Simulation summary

When CaV2Ga4 (space group I4/mmm) is calculated with rMS-RPBEl (remark: doubtful: it includes the strain energy of another functional's geometry), the E_form is -0.3 eV per atom.

When Ga substituting for Si in CsSiP2O7F (space group P21) (1 in 4) is calculated with PBEsol+D3(BJ), the total magnetization of the cell is 0.994 μ_B and the maximum local spin moment is 0.098 μ_B.

When the (110) face of VMn₅Ga₄ (space group P4/mmm, tetragonal) (film 8.0 angstroms in thickness) is calculated with WC (remark: doubtful: it includes the strain energy of another functional's geometry), the specific surface energy is 1.8 J/m².

We ran v2-sregTM on the (100) surface of CaAu2GaGe (space group P4/nmm) (8.6 Å film) and found that its calculated energy band gap is 0.0 eV.

We ran MACE-MPA-0 (machine-learned potential) on the (101̄0) face of Sc₂Co₃Si (space group P6₃/mmc, hexagonal) (film 8.6 angstroms in thickness) and found that its specific surface energy is 2.0 J/m².

We ran r2SCAN+D3(BJ) on the (112̄0) face of RbGaPH (space group P3m1, trigonal) (film 3.9 angstroms in thickness) and found that its E_vac − E_CBM is 1.2 eV.

We ran r2SCAN+rVV10 on the (101) surface of SrCo2Sb2 (space group I4/mmm) (4.0 Å film) and found that its vacuum work function is 4.5 eV.

When As incorporated on the Si sublattice in Ca₄Al₃Si (space group Pmm2, orthorhombic) (on 1 of 4 sublattice sites) is calculated with PBEsol, the density of states within about 0.4 eV of the Fermi energy is 0.591 states/eV per atom.

We ran WC on the (101) face of Sr₄Mg₅La (space group P4/mmm, tetragonal) (film 12.0 angstroms in thickness) and found that its calculated energy band gap is 0.0 eV.

We ran HSE06 on a neutral Mo vacancy (next to 7 Ge and 2 Si) in TaMo3Si2Ge6 (space group Pm) (24-atom cell, from the pure elements) (remark: doubtful: it includes the strain energy of another functional's geometry) and found that its formation enthalpy is 3.3 eV.

We ran r2SCAN+rVV10 on Cd incorporated on the Tl sublattice in TlSbP₂S₆ (space group P2₁, monoclinic) (on 1 of 4 sublattice sites) and found that its total magnetization of the cell is 1 μ_B and its maximum local spin moment is 0.326 μ_B.

We ran r2SCAN+D3(BJ)-ATM on the (110) face of HfTi₄C₂N₃ (space group I4mm, tetragonal) (film 8.6 angstroms in thickness) and found that its density of states within about 0.2 eV of the Fermi energy is 0.308 states/eV per atom.